Simulation summary

At the r2SCAN+rVV10 with HSE06 band edges level, Au (111) (Fm-3m) on RbHoS2 (0001) (R-3m), coincidence cell 2 (remark: this method failed a lab check: a barrier's change between two metals on one substrate; 4f levels left out) shows an Ec − EF at the interface of 2.87 eV and an EF − Ev at the interface of 0.284 eV. At the r2SCAN+rVV10 with HSE06 band edges level, Imm2 Cu2GeTe3(010) on P31c Ge3N4(10-10) (remark: this method failed a lab check: a barrier's change between two metals on one substrate) shows an Ec − EF at the interface of 1.76 eV and an EF − Ev at the interface of 2.06 eV.